DFT results

a single adsorbed iridium atom on (110)-oriented tungsten strained 3% in biaxial tension was studied in r2SCAN+rVV10, where its distance to the nearest W atom (at its lowest site) equals 2.44 Å, its height above the clean surface's outermost atom (at its lowest site) equals 1.74 Å, its Bader charge (at its lowest site) equals -0.94 e and its magnitude of its Hirshfeld spin moment (at its lowest site) equals 0.00 μB.